{"formula": "tetragonal Hf₄RuZn₃ intermetallic", "sg": "P4/mmm", "case": "(110) slab, 6.9 Å thick film", "xc": "PBEsol", "calculated E_gap [eV]": 0.00}
{"formula": "cubic Ti₄Fe₄Co₃IrIn₄", "sg": "P4̄3m", "xc": "r²SCAN", "calculated E_gap [eV]": 0.00}
{"formula": "orthorhombic CdZn₄S₃Te₂(010)", "sg": "Imm2", "case": "8.1 Å thick film", "xc": "HSE06", "calculated E_gap [eV]": 1.83}
{"formula": "tetragonal zirconium titanium carbide (ZrTi₂C₃)", "sg": "I4/mmm", "case": "(110) slab, 4.4 Å thick film", "xc": "PBEsol+DMFT", "calculated E_gap [eV]": 0.00}
{"formula": "monoclinic HfTa₆Mo₂ intermetallic", "sg": "C2/m", "case": "(100) slab, 9.8 Å thick film", "xc": "r²SCAN", "calculated E_gap [eV]": 0.00}
{"formula": "rhombohedral cobalt selenide (CoSe)", "sg": "R3̄m", "case": "two-dimensional structure, 2 layers thick", "xc": "HSE06", "calculated E_gap [eV]": 0.00}
{"formula": "monoclinic indium bismuth sulfide (InBiS₂)", "sg": "C2/m", "case": "(010) slab, 7.4 Å thick film", "xc": "HISS", "calculated E_gap [eV]": 0.51}
{"formula": "trigonal ScTlGeCl₆(112̄0)", "sg": "P312", "case": "10.0 Å thick film", "xc": "HSEsol", "calculated E_gap [eV]": 4.29}
{"formula": "InSn₅ intermetallic", "case": "(010)-oriented film, ~14 Å thick ({110} of the parent tetragonal lattice), outermost Sn replaced by Si", "xc": "PBEsol", "calculated E_gap [eV]": 0.00}
{"formula": "triclinic PtSCl₂", "sg": "P1̄", "xc": "r2SCAN+rVV10", "calculated E_gap [eV]": 2.03}
{"formula": "Z phase (NbCrN)", "case": "(101) slab, 5.5 Å thick film", "xc": "HISS", "calculated E_gap [eV]": 0.00}
{"formula": "monoclinic Lu₄Te₃S₂O₂", "sg": "C2", "xc": "B1WC", "calculated E_gap [eV]": 1.83}